Task: estimate the binary-encounter-Bethe (BEB) theory on Hartree-Fock orbitals with an ωB97M-V threshold result for gaseous Sb(OMe)3 (name: trimethoxoantimony) (remark: not checked against measurements).
Answer: total cross section for ionization by electron impact at 10 eV 0.0243 Å², total cross section for ionization by electron impact at 12 eV 0.322 Å², total cross section for ionization by electron impact at 15 eV 1.61 Å², total cross section for ionization by electron impact at 20 eV 4.67 Å², total cross section for ionization by electron impact at 30 eV 9.94 Å² and total cross section for ionization by electron impact at 50 eV 14.7 Å²

Task: estimate the binary-encounter-Bethe (BEB) theory on Hartree-Fock orbitals with an ωB97M-V threshold result for gaseous CFBrI2 (name: bromofluorodiiodomethane) (remark: not checked against measurements).
Answer: total cross section for ionization by electron impact at 10 eV 0.109 Å², total cross section for ionization by electron impact at 12 eV 1.19 Å², total cross section for ionization by electron impact at 15 eV 3.83 Å², total cross section for ionization by electron impact at 20 eV 7.64 Å², total cross section for ionization by electron impact at 30 eV 12.3 Å² and total cross section for ionization by electron impact at 50 eV 15.5 Å²

Task: estimate the binary-encounter-Bethe (BEB) theory on Hartree-Fock orbitals with an ωB97M-V threshold result for gaseous C3F3 (name: trifluoropropargyl radical) (remark: not checked against measurements).
Answer: total cross section for ionization by electron impact at 10 eV 0.0473 Å², total cross section for ionization by electron impact at 12 eV 0.164 Å², total cross section for ionization by electron impact at 15 eV 0.617 Å², total cross section for ionization by electron impact at 20 eV 1.44 Å², total cross section for ionization by electron impact at 30 eV 3.49 Å² and total cross section for ionization by electron impact at 50 eV 5.92 Å²

Q: What does binary-encounter-Bethe (BEB) theory on Hartree-Fock orbitals with an ωB97M-V threshold give for gaseous GeH2(OH2) (name: aquadihydridogermanium) (remark: not checked against measurements)?
A: The total cross section for ionization by electron impact at 10 eV is 0.515 Å², the total cross section for ionization by electron impact at 12 eV is 1.27 Å², the total cross section for ionization by electron impact at 15 eV is 2.44 Å², the total cross section for ionization by electron impact at 20 eV is 3.99 Å², the total cross section for ionization by electron impact at 30 eV is 6.00 Å² and the total cross section for ionization by electron impact at 50 eV is 7.20 Å².

Q: What does binary-encounter-Bethe (BEB) theory on Hartree-Fock orbitals with an ωB97M-V threshold give for gaseous MoSCl2 (name: dichlorosulfidomolybdenum) (remark: not checked against measurements; Hartree-Fock's electronic state may differ from DFT's)?
A: The total cross section for ionization by electron impact at 10 eV is 0.0635 Å², the total cross section for ionization by electron impact at 12 eV is 0.283 Å², the total cross section for ionization by electron impact at 15 eV is 1.79 Å², the total cross section for ionization by electron impact at 20 eV is 5.27 Å², the total cross section for ionization by electron impact at 30 eV is 9.57 Å² and the total cross section for ionization by electron impact at 50 eV is 12.9 Å².

Q: What does binary-encounter-Bethe (BEB) theory on Hartree-Fock orbitals with an ωB97M-V threshold give for gaseous SeCl(NH2) (name: amidochloroselenium) (remark: not checked against measurements)?
A: The total cross section for ionization by electron impact at 10 eV is 0.189 Å², the total cross section for ionization by electron impact at 12 eV is 0.634 Å², the total cross section for ionization by electron impact at 15 eV is 1.88 Å², the total cross section for ionization by electron impact at 20 eV is 4.09 Å², the total cross section for ionization by electron impact at 30 eV is 7.02 Å² and the total cross section for ionization by electron impact at 50 eV is 9.29 Å².

Q: What does binary-encounter-Bethe (BEB) theory on Hartree-Fock orbitals with an ωB97M-V threshold give for gaseous AuMe (name: methylgold) (remark: not checked against measurements; Hartree-Fock's electronic state may differ from DFT's)?
A: The total cross section for ionization by electron impact at 10 eV is 0.121 Å², the total cross section for ionization by electron impact at 12 eV is 0.464 Å², the total cross section for ionization by electron impact at 15 eV is 1.55 Å², the total cross section for ionization by electron impact at 20 eV is 3.69 Å², the total cross section for ionization by electron impact at 30 eV is 6.50 Å² and the total cross section for ionization by electron impact at 50 eV is 8.72 Å².

Q: What does binary-encounter-Bethe (BEB) theory on Hartree-Fock orbitals with an ωB97M-V threshold give for gaseous AlBr3(py) (name: tribromo(pyridine)aluminium) (remark: not checked against measurements)?
A: The total cross section for ionization by electron impact at 10 eV is 0.0544 Å², the total cross section for ionization by electron impact at 12 eV is 1.27 Å², the total cross section for ionization by electron impact at 15 eV is 5.01 Å², the total cross section for ionization by electron impact at 20 eV is 10.8 Å², the total cross section for ionization by electron impact at 30 eV is 18.6 Å² and the total cross section for ionization by electron impact at 50 eV is 24.6 Å².

Q: What does binary-encounter-Bethe (BEB) theory on Hartree-Fock orbitals with an ωB97M-V threshold give for gaseous GaBr3(NCMe) (name: (acetonitrile)tribromogallium) (remark: not checked against measurements)?
A: The total cross section for ionization by electron impact at 10 eV is 0.0257 Å², the total cross section for ionization by electron impact at 12 eV is 1.14 Å², the total cross section for ionization by electron impact at 15 eV is 4.22 Å², the total cross section for ionization by electron impact at 20 eV is 8.99 Å², the total cross section for ionization by electron impact at 30 eV is 15.1 Å² and the total cross section for ionization by electron impact at 50 eV is 19.7 Å².

Task: estimate the binary-encounter-Bethe (BEB) theory on Hartree-Fock orbitals with an ωB97M-V threshold result for gaseous MoCl5(OMe2) (name: pentachloro(dimethyl ether)molybdenum) (remark: not checked against measurements; its ionization threshold is unsure; Hartree-Fock's electronic state may differ from DFT's).
Answer: total cross section for ionization by electron impact at 10 eV 0.167 Å², total cross section for ionization by electron impact at 12 eV 0.580 Å², total cross section for ionization by electron impact at 15 eV 2.91 Å², total cross section for ionization by electron impact at 20 eV 8.79 Å², total cross section for ionization by electron impact at 30 eV 17.2 Å² and total cross section for ionization by electron impact at 50 eV 24.4 Å²

Task: estimate the binary-encounter-Bethe (BEB) theory on Hartree-Fock orbitals with an ωB97M-V threshold result for gaseous AlMe2Ph (name: dimethyl(phenyl)aluminium) (remark: not checked against measurements).
Answer: total cross section for ionization by electron impact at 10 eV 0.368 Å², total cross section for ionization by electron impact at 12 eV 1.40 Å², total cross section for ionization by electron impact at 15 eV 3.51 Å², total cross section for ionization by electron impact at 20 eV 8.34 Å², total cross section for ionization by electron impact at 30 eV 15.1 Å² and total cross section for ionization by electron impact at 50 eV 20.6 Å²

Q: What does binary-encounter-Bethe (BEB) theory on Hartree-Fock orbitals with an ωB97M-V threshold give for gaseous TiCl3(NMe2) (name: trichloro(dimethylamido)titanium) (remark: not checked against measurements; Hartree-Fock's electronic state may differ from DFT's)?
A: The total cross section for ionization by electron impact at 10 eV is 0.0761 Å², the total cross section for ionization by electron impact at 12 eV is 0.345 Å², the total cross section for ionization by electron impact at 15 eV is 1.90 Å², the total cross section for ionization by electron impact at 20 eV is 6.31 Å², the total cross section for ionization by electron impact at 30 eV is 12.6 Å² and the total cross section for ionization by electron impact at 50 eV is 17.9 Å².